First-principles data

- Li<sub>2</sub>In<sub>2</sub>GeS<sub>6</sub> (Cc): DFT-r2SCAN stiffness coefficient c<sub>11</sub> 58.4 GPa, stiffness coefficient c<sub>12</sub> 21.5 GPa, stiffness coefficient c<sub>13</sub> 16.4 GPa, stiffness coefficient c<sub>22</sub> 42.2 GPa, stiffness coefficient c<sub>23</sub> 14.7 GPa, stiffness coefficient c<sub>33</sub> 63.5 GPa
- PdGeS<sub>3</sub> (C2/m): r2SCAN+rVV10 stiffness coefficient c<sub>11</sub> 35.7 GPa, stiffness coefficient c<sub>12</sub> 10.0 GPa, stiffness coefficient c<sub>13</sub> 12.2 GPa, stiffness coefficient c<sub>22</sub> 155 GPa, stiffness coefficient c<sub>23</sub> 19.8 GPa, stiffness coefficient c<sub>33</sub> 34.5 GPa
- Nd<sub>2</sub>B<sub>5</sub> (C2/c): DFT-r2SCAN stiffness coefficient c<sub>44</sub> 106 GPa, stiffness coefficient c<sub>55</sub> 98.0 GPa, stiffness coefficient c<sub>66</sub> 40.5 GPa, stiffness coefficient c<sub>15</sub> 56.5 GPa, stiffness coefficient c<sub>25</sub> -12.3 GPa, stiffness coefficient c<sub>35</sub> -25.9 GPa
- Nb<sub>6</sub>O (C2/m): DFT-r2SCAN stiffness coefficient c<sub>44</sub> 62.9 GPa, stiffness coefficient c<sub>55</sub> 87.2 GPa, stiffness coefficient c<sub>66</sub> 55.7 GPa, stiffness coefficient c<sub>15</sub> -14.4 GPa, stiffness coefficient c<sub>25</sub> -7.4 GPa, stiffness coefficient c<sub>35</sub> -1.0 GPa
- SrNb<sub>2</sub>S<sub>4</sub> (Pbcm): DFT-r2SCAN stiffness coefficient c<sub>11</sub> 166 GPa, stiffness coefficient c<sub>12</sub> 41.1 GPa, stiffness coefficient c<sub>13</sub> 55.8 GPa, stiffness coefficient c<sub>22</sub> 151 GPa, stiffness coefficient c<sub>23</sub> 38.9 GPa, stiffness coefficient c<sub>33</sub> 163 GPa
- Ti6Ga2N (P4/mmm): DFT-r2SCAN stiffness coefficient c<sub>11</sub> 207 GPa, stiffness coefficient c<sub>12</sub> 122 GPa, stiffness coefficient c<sub>13</sub> 110 GPa, stiffness coefficient c<sub>33</sub> 184 GPa, stiffness coefficient c<sub>44</sub> 87.2 GPa, stiffness coefficient c<sub>66</sub> 66.6 GPa
- Mn(SO<sub>2</sub>)<sub>2</sub>(AsF<sub>6</sub>)<sub>2</sub> (Fdd2): r2SCAN+U stiffness coefficient c<sub>11</sub> 24.5 GPa, stiffness coefficient c<sub>12</sub> 13.1 GPa, stiffness coefficient c<sub>13</sub> 9.0 GPa, stiffness coefficient c<sub>22</sub> 27.1 GPa, stiffness coefficient c<sub>23</sub> 8.9 GPa, stiffness coefficient c<sub>33</sub> 9.8 GPa
- LaYNi<sub>2</sub>Ge<sub>2</sub> (P-3m1): DFT-r2SCAN stiffness coefficient c<sub>11</sub> 166 GPa, stiffness coefficient c<sub>12</sub> 88.9 GPa, stiffness coefficient c<sub>13</sub> 76.3 GPa, stiffness coefficient c<sub>33</sub> 102 GPa, stiffness coefficient c<sub>44</sub> 42.6 GPa, stiffness coefficient c<sub>14</sub> 6.4 GPa
- Sr<sub>2</sub>InSn (P2<sub>1</sub>/m): DFT-r2SCAN stiffness coefficient c<sub>46</sub> 2.5 GPa
- BaLaF<sub>5</sub> (C2/c): DFT-r2SCAN stiffness coefficient c<sub>44</sub> 22.8 GPa, stiffness coefficient c<sub>55</sub> 41.1 GPa, stiffness coefficient c<sub>66</sub> 8.8 GPa, stiffness coefficient c<sub>15</sub> 10.1 GPa, stiffness coefficient c<sub>25</sub> 8.2 GPa, stiffness coefficient c<sub>35</sub> 9.3 GPa
- YCd<sub>2</sub> (P6/mmm): DFT-r2SCAN stiffness coefficient c<sub>11</sub> 135 GPa, stiffness coefficient c<sub>12</sub> 39.9 GPa, stiffness coefficient c<sub>13</sub> 37.2 GPa, stiffness coefficient c<sub>33</sub> 79.6 GPa, stiffness coefficient c<sub>44</sub> 32.2 GPa
- Cs<sub>2</sub>SrThSe<sub>4</sub> (P2/m): r2SCAN+rVV10 stiffness coefficient c<sub>46</sub> 7.9 GPa